Bi4TeSe2 (R-3m, No. 166); Meep, on r2SCAN+D4; 193 nm extinction ratio as a wire-grid polarizer: 6.4 dB; wire grid polarizer transmission (193 nm): 19 %
CoGa4Al (I4/mcm, No. 140); Meep, on r2SCAN; 193 nm extinction ratio as a wire-grid polarizer: 11.9 dB; wire grid polarizer transmission (193 nm): 32 %
MgCuAs (F-43m, No. 216); Meep, on r2SCAN; 193 nm extinction ratio as a wire-grid polarizer: 19.0 dB; wire grid polarizer transmission (193 nm): 33 %
InSb2Se4 (R-3m, No. 166); Meep, on r2SCAN+rVV10; 193 nm extinction ratio as a wire-grid polarizer: 9.6 dB; wire grid polarizer transmission (193 nm): 23 %
Sc4FeAl3 (Im-3m); Meep, on r2SCAN; 193 nm extinction ratio as a wire-grid polarizer: 21.2 dB; wire grid polarizer transmission (193 nm): 29 %
Y2CuO4 (Cmce, No. 64); Meep, on r2SCAN+U with the gap of HSE06; 193 nm extinction ratio as a wire-grid polarizer: 8.0 dB; wire grid polarizer transmission (193 nm): 61 %
Ni6Si2B (P-62m, No. 189); Meep, on r2SCAN; 193 nm extinction ratio as a wire-grid polarizer: 25.8 dB; wire grid polarizer transmission (193 nm): 29 %
Nd3Ni2Sn7 (Cmmm, No. 65); Meep, on r2SCAN; 193 nm extinction ratio as a wire-grid polarizer: 14.0 dB; wire grid polarizer transmission (193 nm): 30 %
Mg3Ag6Ga (P21/m); Meep, on r2SCAN; 193 nm extinction ratio as a wire-grid polarizer: 3.6 dB; wire grid polarizer transmission (193 nm): 17 %
TbBi (Fm-3m, No. 225); Meep, on r2SCAN; 193 nm extinction ratio as a wire-grid polarizer: 21.1 dB; wire grid polarizer transmission (193 nm): 30 %
NaCdBi (Pnma); Meep, on r2SCAN+rVV10; 193 nm extinction ratio as a wire-grid polarizer: 6.2 dB; wire grid polarizer transmission (193 nm): 25 %
Nd2Mn3Cu9As7 (P-6, No. 174); Meep, on r2SCAN; 193 nm extinction ratio as a wire-grid polarizer: 23.3 dB; wire grid polarizer transmission (193 nm): 31 %
Li4Ba3Sn8 (C2/m, No. 12); Meep, on r2SCAN; 193 nm extinction ratio as a wire-grid polarizer: 8.1 dB; wire grid polarizer transmission (193 nm): 24 %
Ba2S3 (I41md, No. 109); Meep, on r2SCAN+U+rVV10 with the gap of HSE06; 193 nm extinction ratio as a wire-grid polarizer: 37.0 dB; wire grid polarizer transmission (193 nm): 20 %
δ-Sb2Te; Meep, on r2SCAN+D4; 193 nm extinction ratio as a wire-grid polarizer: 8.9 dB; wire grid polarizer transmission (193 nm): 22 %
Mg2Hg (Pnma, No. 62); Meep, on r2SCAN; 193 nm extinction ratio as a wire-grid polarizer: -2.5 dB; wire grid polarizer transmission (193 nm): 21 %
V3MoO6 (R3); Meep, on r2SCAN+U with the gap of HSE06; 193 nm extinction ratio as a wire-grid polarizer: 21.3 dB; wire grid polarizer transmission (193 nm): 36 %
Tm2Cr2C3 (C2/m, No. 12); Meep, on r2SCAN; 193 nm extinction ratio as a wire-grid polarizer: 22.9 dB; wire grid polarizer transmission (193 nm): 28 %
beta-HfF4; Meep, on r2SCAN with the gap of HSE06; 193 nm extinction ratio as a wire-grid polarizer: 0.1 dB; wire grid polarizer transmission (193 nm): 97 %
Bi2Sb2Se3 (R-3m, No. 166); Meep, on r2SCAN+D4; 193 nm extinction ratio as a wire-grid polarizer: 5.4 dB; wire grid polarizer transmission (193 nm): 19 %
Dy3Pd2Ga9 (Immm, No. 71); Meep, on r2SCAN; 193 nm extinction ratio as a wire-grid polarizer: 16.1 dB; wire grid polarizer transmission (193 nm): 31 %
chalcopyrite BeSiAs2 (I-42d, No. 122); Meep, on r2SCAN with the gap of HSE06; 193 nm extinction ratio as a wire-grid polarizer: 23.1 dB; wire grid polarizer transmission (193 nm): 38 %
MgMn2O4 (I41/amd); Meep, on r2SCAN with the gap of HSE06; 193 nm extinction ratio as a wire-grid polarizer: 32.4 dB; wire grid polarizer transmission (193 nm): 22 %
Y6OsO12 (R-3, No. 148); Meep, on r2SCAN with the gap of HSE06; 193 nm extinction ratio as a wire-grid polarizer: 3.7 dB; wire grid polarizer transmission (193 nm): 78 %
Ti5Ir (Cmmm, No. 65); Meep, on r2SCAN; 193 nm extinction ratio as a wire-grid polarizer: 14.5 dB; wire grid polarizer transmission (193 nm): 29 %
Mg3Bi2Te (C2/m, No. 12); Meep, on r2SCAN+rVV10; 193 nm extinction ratio as a wire-grid polarizer: 12.7 dB; wire grid polarizer transmission (193 nm): 29 %
Al5S8 (F-43m, No. 216); Meep, on r2SCAN+rVV10; 193 nm extinction ratio as a wire-grid polarizer: 31.8 dB; wire grid polarizer transmission (193 nm): 18 %
ordered CuGa0.5Al0.5Se2 (I-4, No. 82); Meep, on r2SCAN with the gap of HSE06; 193 nm extinction ratio as a wire-grid polarizer: 33.8 dB; wire grid polarizer transmission (193 nm): 25 %
Bi3InTe4 (R-3m); Meep, on r2SCAN+rVV10; 193 nm extinction ratio as a wire-grid polarizer: 12.0 dB; wire grid polarizer transmission (193 nm): 24 %
Zr3Cd2O (P4132, No. 213); Meep, on r2SCAN+rVV10; 193 nm extinction ratio as a wire-grid polarizer: 16.7 dB; wire grid polarizer transmission (193 nm): 29 %
Ni7Al (Fm-3m, No. 225); Meep, on r2SCAN; 193 nm extinction ratio as a wire-grid polarizer: 15.9 dB; wire grid polarizer transmission (193 nm): 28 %
SrIr2In2 (I4/mmm, No. 139); Meep, on r2SCAN+rVV10; 193 nm extinction ratio as a wire-grid polarizer: 18.9 dB; wire grid polarizer transmission (193 nm): 27 %